1. I4/m Ti5Te4(100) on R-3c CaCO3(10-11): r²SCAN+rVV10 shortest distance across the interface 2.12 angstrom, interface dipole Δ 1.10 eV
2. I4/mmm In(101) on I4/mcm TlInTe2(110): r²SCAN+rVV10 (remark: this method failed a lab check: work of separation) work of interfacial separation 0.368 J/m^2
3. MoPt2-type VPt2(001) slab (space group Immm): r2SCAN electron work function 5.10 eV
4. Cmcm YSi(111)/R-3m Sr3V2O8(01-15): r²SCAN+rVV10 shortest distance across the interface 2.28 angstrom, interface dipole Δ 0.548 eV
5. I4/mcm Zr2Si(101)/Fm-3m ScB12(100): r²SCAN+rVV10 work of interfacial separation 4.01 J/m^2, shortest distance across the interface 2.03 angstrom, contact potential difference Φ(film) − Φ(substrate) -1.74 eV
6. Fe3Co2Ga3 intermetallic (space group R3m): r2SCAN density 8.48 g cm⁻³, E_compound − E_competing phases 120 meV per atom, E_coh 4.06 eV/atom, density of states at the Fermi level 0.52 per eV per atom
7. P63/mmc CuScO2(11-20)/Fm-3m CaS(100) heterostructure: r²SCAN+rVV10 with HSE06 band edges band offset VBM(film) − VBM(substrate) -0.0561 eV, band offset CBM(film) − CBM(substrate) 0.201 eV
8. Pnma CaZrO3(100)/P41212 MgAs4(100) heterostructure: r²SCAN+rVV10 with HSE06 band edges band offset VBM(film) − VBM(substrate) -2.82 eV, band offset CBM(film) − CBM(substrate) 1.41 eV
9. F-43m ZnSe(110)/Pm-3m SrZrO3(110) heterostructure: r²SCAN+rVV10 with HSE06 band edges band offset VBM(film) − VBM(substrate) 2.32 eV, band offset CBM(film) − CBM(substrate) -0.186 eV
10. strontium yttrium niobium oxide (Sr2YNbO6) (space group P21/c): r2SCAN net spin moment 0.00 μB/atom
11. interface of Si with SiGe (Ge fraction 0.46875), (001) orientation, at the in-plane lattice constant of Si0.53125Ge0.46875: HSE06 + spin-orbit coupling band offset CBM(second layer) − CBM(first layer) 0.410 eV, band offset VBM(first layer) − VBM(second layer) -0.250 eV, theoretical band gap of the first layer 0.814 eV, theoretical band gap of the second layer 0.975 eV
12. P3121 Te(10-10)/C2/c SrSiO3(10-1): r²SCAN+rVV10 work of interfacial separation 0.279 J/m^2, shortest distance across the interface 2.48 angstrom, interface dipole Δ 0.0986 eV